Calculated properties

* first intermediate in the aqueous cleavage of the Mo-O bond of MoO2(OH)-OMoO2OH (a cluster model of MoO3) by two HF, 3 further explicit waters, etchant at 1 mol/L, its parts already together, a path on which the metal first binds the new group; at this point: with the bond whole and a new group other than water on the metal: ωB97M-V/SMD//B3LYP-D4 Mo-O Wiberg bond order (bond to the leaving group) 0.78
* MoO3 model cluster MoO2(OH)-OMoO2OH at the first transition state of its molybdenum–oxygen bond cleavage by NH3 in aqueous medium, 3 further explicit waters, etchant at 1 mol/L, a path on which the metal first binds the new group; at this point: Mo-N forms and H transfer: ωB97M-V/SMD//B3LYP-D4 Mo-O Wiberg bond order (bond to the leaving group) 0.95